Calculated properties

crystal & symmetry & method & remark & energy of mixing from PbAt2 and PbI2 in the P63mc structure [meV/atom] \\
\hline
Pb4At5I3 & Cm & hybrid DFT (HSE06) & doubtful: it includes the strain energy of another functional's geometry & 0.505 \\